Computed values

r2SCAN+U predicts that K$_4$NiO$_4$ (P4$_2$/nmc, No. 137) has an electrons per atom (filled shells, K 3p) of 5.9, a band centre from the valence band top (filled shells, K 3p) of -12.86 eV, an electrons per atom (filled shells, Ni 3d) of 7.9, a band centre from the valence band top (filled shells, Ni 3d) of -4.33 eV, an electrons per atom (filled shells, O 2p) of 5.1 and a band centre from the valence band top (filled shells, O 2p) of -1.54 eV.